DFT results

Crystal  System  Theory  Remark  IAO partial charge on N in the ground state [e]
Si$_3$N$_4$/GaN stack with interfaces on the polar GaN faces  N atom (bonded to 3 Si at 1.68 to 1.81 Å; 2.8 Å from the defect's centre; 5.1 Å into the amorphous Si3N4 from the interface at the Ga face (0001) of GaN) at an N dangling bond (backed by two Si) (charge -1; 3.2 Å into the amorphous Si3N4 from the interface at the Ga face (0001) of GaN) in a stack  HSE06  one small model of the interface; the defect has rebonded away from its first site  -1.10